Crystal & Space group & Case & Functional & Remark & Formation energy [eV/atom] \\
\hline
orthorhombic TaVSi2 & Immm & - & DFT-PBE & doubtful: it includes the strain energy of another functional's geometry & -0.24 \\
orthorhombic Mo4TaTi & Amm2 & - & DFT-PBE & - & -0.12 \\
monoclinic ordered HfSe1.25Te0.75 & Cm & ordered Cm structure with 54% unlike-atom pairs & SevenNet-l3i5 (machine-learned potential) & doubtful: it includes the strain energy of another functional's geometry & -1.13 \\
Sc3Hf2N3O4 & Immm & - & SevenNet-l3i5 (machine-learned potential) & - & -2.20 \\
K2LiBiCl6 & P4/mmm & - & DFT (LDA) & - & -1.64 \\
cubic LiCs2SbI6 & Fm-3m & - & DFT (LDA) & - & -1.58 \\
Hf2W2N5 & C2/m & - & WC & doubtful: it includes the strain energy of another functional's geometry & -1.08 \\
trigonal TaSiCSn & P3m1 & - & DFT-PBEsol & - & 0.61 \\
monoclinic PdPt3Ge2Si2 & Pm & - & DFT-PBEsol & - & -0.61 \\
ordered Bi2S1.5Se1.5 & - & two-dimensional crystal & PBE+D3 & doubtful: it includes the strain energy of another functional's geometry & -0.27 \\
tetragonal MgAlCH & P4/mmm & - & SevenNet-l3i5 (machine-learned potential) & - & 0.05 \\
hexagonal WZrO2 & P-6 & - & DFT-PBE & - & -1.42 \\